Calculated properties

PET-OMat-S (machine-learned potential) gives MoAl2 (space group Fm-3m) (remark: doubtful: the cell is unstable against strain in DFT) an elastic stiffness c11 of 59.83 GPa, an elastic stiffness c12 of 95.73 GPa and an elastic stiffness c44 of -24.31 GPa.